Calculated properties

Task: estimate the PBE result for Si incorporated on the Al sublattice (SiAl) (site 4 of 5) in GaAl$_5$As$_6$ (P3m1) (doped with 20% silicon).
Answer: computed energy separation between the highest filled and lowest empty states 0.000 eV

Task: estimate the r²SCAN result for the (010) surface of HfPtSi (Pnma) (slab thickness = 3.9 Å) (remark: doubtful: it includes the strain energy of another functional's geometry).
Answer: surface energy 2.1 J m⁻²